Calculated properties

## α-quartz SiO2(0001) with 9.7 geminal silanols per nm², one impact of a neutral 25 eV Ar atom, incident along the normal, aimed at a point 0.1 Å from the highest Si atom, on a line that passes 1.36 Å from O at the top and 1.42 Å from O 0.2 Å below the top, slab at 0 K
r²SCAN molecular dynamics results
remark: the total energy wasn't well conserved; one trajectory, not a mean
residual kinetic energy of the retained atoms when the run ends at 309 fs: 7.11 eV
ΔPE at the last time step (309 fs): 7.57 eV
E_diss (damping into the surrounding solid, end of the 309 fs run): 9.75 eV

## aluminium arsenide, Se at the As position, ground-state structure at each charge state q
DD-r²SCAN results
remark: not checked against measurements
relaxation volume for q = +1, E_F at the VBM: 0.8 Å³
V_rel (q = +1, E_F = CBM): -2.1 Å³
gradient of formation energy against tensile biaxial strain, (001) plane, charge +1, p-type limit (E_F at VBM): -4 meV/%
strain derivative of the defect formation energy under uniaxial tension along [110], charge state +1, Fermi level at the VBM: -2 meV/%

## amorphous mixed oxide of indium, gallium and zinc in the atomic proportions 1:3:6, Zn atom (bonded to 4 O at 1.95 to 2.06 Å), quenched, defect-free, sample ID 8
r²SCAN with semicore states results
remark: such values missed their lab check; a learned potential made the glass
C_Q(⁶⁷Zn): 9.5 MHz

## monoclinic HfO2 (space group P21/c), Y on Hf's site next to interstitial Li, charge +1, spin 1/2, about C1 symmetry, nucleus: O with 3 Hf at 2.04 to 2.18 Å, 2.65 Å from the atom with the most spin
HSE06 results
remark: a lower, rearranged state exists
smallest-magnitude principal value of the ¹⁷O hyperfine tensor: 1.03 MHz
¹⁷O principal hyperfine coupling constant (middle by magnitude): 1.57 MHz
largest-magnitude principal value of the ¹⁷O hyperfine tensor: -46.9 MHz
core spin-polarisation contribution to A_iso(¹⁷O): 13.6 MHz

## protonolysis reaction SiH2Cl2(g) + PH3(g) → PH2SiH2Cl(g) + HCl(g)
ωB97X-D3(BJ) results
ΔS of reaction at 1 bar and 298 K: 1.1 J/(mol K)
zero-point energy correction to the reaction enthalpy: -3.0 kJ/mol

## zinc(II) oxide, Ag at the Zn position adjacent to a vacant Zn site, charge -2, spin 1/2, about Cs symmetry, nucleus: O with 4 Zn at 1.95 to 1.98 Å, 4.75 Å from the atom with the most spin, mean of 2 alike
HSE06 results
¹⁷O quadrupole coupling constant: 0.53 MHz
quadrupole asymmetry parameter: 0.53
atomic spin population (Voronoi partitioning): 0.007 electrons
integrated p spin density inside the atomic PAW sphere: 0.007 electrons

## a-Ga2O3, O atom (bonded to 3 Ga at 1.86 to 1.94 Å), quenched, defect-free, sample ID 8
LAK on r²SCAN geometries results
remark: such values missed their lab check; a learned potential made the glass
C_Q(¹⁷O): 6.38 MHz

## gas-phase ligand exchange Ni(acac)2 + AlH(CH3)2 → NiH(acac) + Al(acac)(CH3)2, acac: acetylacetonate
ωB97M-V//ωB97X-D3(BJ) results
remark: not checked against measurements; a ground state's spin is unsure
enthalpy of reaction at 298 K: -89.5 kJ/mol
Gibbs free energy of reaction at 100 °C and 1 bar: -88.8 kJ/mol
Gibbs free energy of reaction at 200 °C and 1 bar: -89.6 kJ/mol
Gibbs free energy of reaction at 300 °C and 1 bar: -90.6 kJ/mol
Gibbs free energy of reaction at 400 °C and 1 bar: -91.7 kJ/mol

## cubic boron monoarsenide (space group F-43m), Si at the B position adjacent to a H interstitial defect, C3v-symmetric defect, net charge 0
HSE06 at r²SCAN's lattice results
defect bond length d_H-Si from a single-k-point calculation in the 64-site supercell: 1.531 Å

## the aqueous cleavage of the Ge-N bond of GeF3-NHGe(OH)3 (a cluster model of the oxidised surface of a nitride of Ge) by HF, 3 further explicit waters, etchant at 1 mol/L, associative path
ωB97M-V/C-PCM//B3LYP-D4 results
remark: this method missed its lab check; in ωB97M-V/SMD it lies below a neighboring minimum, so is no barrier from that side
ΔG of TS2 vs. separated reactants (H transfer, 25 °C): 19.4 kJ/mol
ΔG(TS3, 2 H transfers) vs. separated reactants at 25 °C: 24.7 kJ/mol

## indium gallium oxide (amorphous, 1 In per 2 Ga), In atom (with a share of the trapped electrons; neighbours O at 2.14, 2.23, 2.25 and 2.30 Å; nearest metal Ga at 2.77 Å; 2.23 Å from the defect) at an O vacancy holding one H (charge -1; as H on metal; the missing O was bonded to 3 Ga; nearest metals Ga at 1.6 Å, In at 2.2 Å, Ga at 2.3 Å, Ga at 2.9 Å and Ga at 3.4 Å)
LAK ΔSCF on r²SCAN geometries results
remark: not checked against measurements; a learned potential made the glass; metals trap two of the electrons, and in HSE06 such forms are almost never as stable as charge +1; without the cell's charged background, about 0.2 eV higher per unit of positive charge
In 3d core-level shift (CLS) from the mean In binding energy in the pristine film: -0.52 eV

## nickel monosilicide (space group Pnma), randomly distributed substitutional Ir on Ni sites, c = 3.1/100 per lattice site, or 6% relative to Ni sites only
PBEsol results
density ρ: 6.58 g/cm³
volume change relative to the perfect crystal with the same number of lattice sites (uncertainty at least 0.5 percentage points): 1.4 %

## titanium diboride (space group P6/mmm), vacancy-assisted Zr migration, replacing titanium, with a titanium-site vacancy as its partner
optB86b-vdW on r²SCAN geometries results
remark: not checked against measurements; may not be converged with the cell's size
E_b(solute–vacancy), with E_b > 0 for attraction: 0.02 eV

## Br/Si(100)-(2×1) (two Br per dimer, one on each atom), recoil ejection of SiBr from the surface, COM kick to SiBr along the outward normal, E_recoil = 17.36 eV, 3 Si-Si bonds to slab, group's Si at depth 2.10 Å from topmost atom, A_cell = 1.18 nm², T = 0 K, one run
r²SCAN molecular dynamics results
change in potential energy ΔU at t = 77.09 fs: 8.23 eV
change in potential energy ΔU at t = 90.5 fs: 8.71 eV
change in potential energy ΔU at t = 103.54 fs: 8.65 eV

## fluorinated bixbyite-type Y2O3(111) with 3.1 F atoms/nm² in bridge sites, C atom (in CHO2; bonded to H and 2 O) of reacted HCOOH (split into CHO2 (on Y) and H (on O)), 0.52 nm⁻² coverage
HSE06 ΔSCF on r²SCAN+rVV10 geometries results
remark: its lab check passed, but had no case like this; other products may be lower; less sure, as electrons probably drifted into a level that the hole pulls down
E_B(C 1s) (adsorbate-free surface E_vac = 0, calibrated to one experimental line): 293.83 eV

## reaction Al(C2H5)2(Cp)* → Al(C2H5)(Cp)* + C2H5* on Al-terminated Ni2Al3(10-11)
harmonic transition-state theory on rev-vdW-DF2 results
remark: this method missed its lab check on barriers; an adsorbate's ring lies on the surface, and has nearly left its metal; no saddle was found on the path
log₁₀ of the forward rate constant k_f (s⁻¹) at 200 °C: 9.7
log₁₀ of the forward rate constant k_f (s⁻¹) at 300 °C: 10.1
log₁₀ of the forward rate constant k_f (s⁻¹) at 400 °C: 10.5
base-10 logarithm of the per-site reverse rate constant in s⁻¹ at 300 °C and unit coverages: 6.1

## ordered Hf0.5Zr0.5O2 (space group Pc), Al at the Hf position adjacent to Y at the Zr position, polar orthorhombic phase, alternating Hf/Zr (001) layers, charge state -2
r2SCAN results
Bader atomic charge at a single O site (distance to defect centre: 4.1 Å): -1.36 e
Bader atomic charge at a single Zr site (distance to defect centre: 4.6 Å): 2.66 e

## one Ta adatom on freestanding monolayer h-BN with a single V_B, in-plane lattice expanded by 2% biaxially, where the adatom comes to rest
r²SCAN+rVV10 results
remark: this method missed its lab check
out-of-plane distance from the center plane of the sheet: 1.17 Å

## the reaction acac* → CH3C(CH)O* + CH3CO* on Ir(100), acac: acetylacetonate
optB88-vdW//rev-vdW-DF2 results
remark: the same calculation in rev-vdW-DF2 missed its lab check
E_TS − E_IS, with the adsorbed reactant as initial state: 0.41 eV

## Si-rich a-SiN:H with 13 at.% H (Si52N56H16 model), reaction Si-N + HCl → Si-Cl + H-N of one molecule with one Si-N bond, at one 1.73 Å bond picked as typical, with the attacked Si bonded to 1 H, 2 N and 1 Si, and the leaving N to 3 Si at angles of 108° and 127° to the bond
PBE0-D3(BJ) on r²SCAN+rVV10 geometries results
remark: the glass is a bond-switching model; the attacked bond doesn't fully break
calculated supercell band gap at Γ in the product state: 3.91 eV

## β-phase Si3N4 (10-10) surface functionalized with NH2 at 4.5 groups/nm² and NH at 4.5 groups/nm², etch step (*N)SiF3 + HF(g) → *NH + SiF4(g) (HF breaking the last Si-N back bond; once the site has reacted with 2 HF; the site also has a dative bond to *NH2), lateral cell size: 1.32 nm²
HSE06-D3(BJ)//r²SCAN+rVV10 with a CCSD(T) cluster correction results
remark: r2SCAN+rVV10 missed its lab check on barriers
forward barrier from the adsorbed state: 1.27 eV
barrier height relative to the separated reactants: 0.51 eV
backward barrier from the surface-bound products: 1.86 eV

## 4H-carborundum, Al at the Si position adjacent to B at the Si position, 4H polytype, charge -1, spin 1/2, on the hexagonal site of Si and the quasi-cubic site of Si, about Cs symmetry, nucleus: C with 4 Si at 1.88 to 1.89 Å, 2.95 Å from the atom with the most spin
DD-PBE0 on HSE06 geometries results
¹³C Fermi contact term a: 12.3 MHz
dipolar ¹³C hyperfine coupling constant T (A∥ = a_iso + 2T): 4.07 MHz
atomic spin population (Voronoi partitioning): 0.037 electrons

## gallium(III) arsenide, Ag at the Ga position, ground-state structure at each charge state q
HSE06 results
remark: it may have changed its form
strain-induced shift in formation energy for the lowest-energy defect orientation, uniaxial stress along [110], +1% strain, q = 0: -66 meV

## amorphous mixed oxide of indium, gallium and zinc in the atomic proportions 2:3:1, O atom (bonded to 2 In, 1 Ga and 1 Zn at 1.87 to 2.24 Å), quenched, defect-free, sample ID 7
LAK on r²SCAN geometries results
remark: such values missed their lab check; a learned potential made the glass
C_Q(¹⁷O): 3.85 MHz